First-principles data

| crystal | symmetry | system | functional | remark | net spin moment of the cell [μB] | largest spin moment on one atom [μB] |
|---|---|---|---|---|---|---|
| Zn2SeS | P3m1 | Al substituting for Zn (next to 3 S and 1 Se), 1 in 16 | r²SCAN+rVV10 | doubtful | 0.002 | 0.000 |